Simulation summary

Compound  Space group  Case  Theory  Remark  Isotropic part of the ⁸⁹Y hyperfine tensor [MHz]  A_dip(⁸⁹Y) (A∥ = A_iso + 2A_dip) [MHz]
cubic yttrium(III) oxide  Ia3̄  vacancy-Ge pair (V_Y–Ge_Y), charge -1, spin 1/2, on the Y site with 6 O at a mean 2.28 Å and the Y site with 6 O at a mean 2.28 Å, about C1 symmetry, nucleus: Y with 6 O at 2.20 to 2.49 Å, 2.21 Å from the atom with the most spin  DD-PBE0 on HSE06 geometries  this charge is never the stable one; the isotropic part lacks core polarization  8.72  -0.11